Q: What does DFT-PBEsol give for In substituting for V in UV2O6 (P-31m) (1 in 6) (remark: doubtful)?
A: The density of states within about 0.4 eV of the Fermi level is 0.668 states/eV per atom and the spin polarisation near the Fermi level is 87.08 %.